formula & space group & system & method & remark & result \\
\hline
magnesium metagermanate ilmenite & - & (10-11)-oriented surface, 8.2 Å thick & HSE06 & - & IP 7.00 eV \\
Ni2Sr2As2N & #2 & - & r2SCAN & - & atomic volume 18.9 Å³/atom \\
Zn3MgSSe3 & #156 & - & HSE06 & - & calculated band gap 2.67 eV \\
alpha-calcium fluoride & - & substitutional Hf on the Ca site, substituted fraction x = 1/8 & PBEsol & - & energy of substitution 5.69 eV \\
Zr3CoNi2Al3 & P-62m & (10-10) surface, 17.6 Å film & HSE06 & doubtful: it includes the strain energy of another functional's geometry & surface energy γ 2.18 J/m² \\
Cu2Au & #141 & (001)-oriented surface, 11.5 Å thick & HISS & - & calculated band gap 0.00 eV \\
FeCo4Ni & P3m1 & (11-20) surface, 7.4 Å film & r2SCAN & doubtful: the cells may differ in a second way, such as a distortion that only some of them made, so their differences needn't come from the stated change & magnetic moment per atom 1.89 μ_B/atom \\
bismuth tungstate & #136 & substitutional N on the O site (2-fold site), substituted fraction x = 1/24 & HSE06 & doubtful: the cell may not be fully relaxed & calculated max. energy gap near E_F 2.403 eV \\
GaCuPdLa & #160 & (11-20)-oriented surface, 6.5 Å thick & AM05 & doubtful: it includes the strain energy of another functional's geometry & surface energy γ 1.32 J/m² \\
Sn2Hg2Ag3CuS4Se4 & #1 & - & HSE06 & doubtful: it includes the strain energy of another functional's geometry & energy of mixing ΔE_mix (reference states: Cu2HgSnS2Se2 and Ag2HgSnS2Se2, both in space group P1) 8.954 meV/atom \\
YRhPtSi2 & P4/nmm & neutral Y vacancy, 40-atom cell & r2SCAN & - & density of states within about 0.4 eV of the Fermi energy 0.314 states/eV per atom \\
CoLaC2 & #9 & substitutional Mn on the Co site, substituted fraction x = 1/8 & BEEF-vdW & - & energy of substitution 0.56 eV \\